Computed values

* cubic Laves phase YAl₂: PBEsol + Boltzmann transport (remark: the same calculation in r2SCAN missed its lab check) electron mean free path at 295 K, as ρλ over the phonon-limited resistivity 4.94 nm, current-weighted electron mean free path at 295 K 6.28 nm
* In₂RhLi in Fm3̄m, cubic: PBEsol + Boltzmann transport (remark: the same calculation in r2SCAN missed its lab check) electron mean free path at 295 K, as ρλ over the phonon-limited resistivity 11.3 nm, current-weighted electron mean free path at 295 K 11.8 nm